Calculated properties

At the HSEsol+SOC level, La8Sb3As2S3 (C2/m) (+1% uniaxial strain along [001], other dimensions held) shows an electronic density of states near the Fermi level (within about 0.4 eV) of 0.308 states/eV per atom.
At the r2SCAN+rVV10 level, NbVS2Se2 (P-3m1, #164) (spin polarisation off) shows an electronic density of states near the Fermi level (within about 0.4 eV) of 0.581 states/eV per atom.
According to r2SCAN, HfScRu (Pmmm, #47) has an electronic density of states near the Fermi level (within about 0.4 eV) of 0.756 states/eV per atom.
According to LDA, MnAl12 (Im-3, #204) has an electronic density of states near the Fermi level (within about 0.4 eV) of 0.297 states/eV per atom.
At the r2SCAN+rVV10 level, Sn5Se7 (P-3m1) (on the lattice of Sn5Te7) shows an electronic density of states near the Fermi level (within about 0.4 eV) of 0.386 states/eV per atom.
According to OFR2, NpSi3 (P4/mmm, #123) has an electronic density of states near the Fermi level (within about 0.4 eV) of 0.999 states/eV per atom and a largest local spin magnetic moment μ_spin of 2.552 Bohr magnetons.
At the LDA level, TaWZr2S8 (P3m1) shows an electronic density of states near the Fermi level (within about 0.4 eV) of 0.313 states/eV per atom.
At the vdW-DF2 level, BaGa6 (Cmcm, #63) shows an electronic density of states near the Fermi level (within about 0.4 eV) of 0.347 states/eV per atom.